Crystal & Symmetry & System & Theory & Result \\
\hline
MgLaNi$_{2}$As$_{2}$(11-20) surface & P-3m1 & t$_{film}$ = 8.2 Å & WC & N(E) within ~0.2 eV of E$_{F}$ 0.648 states/eV per atom \\
Ba$_{2}$FeWO$_{6}$ & Fm-3m & substitutional Bi impurity at the Fe site, substituted fraction x = 1/4 & PBEsol & N(E) within ~0.4 eV of E$_{F}$ 0.236 states/eV per atom; spin polarization P close to the Fermi level -97.31 %; net spin magnetization integrated over the cell 11 Bohr magnetons; largest on-site spin moment 3.500 Bohr magnetons \\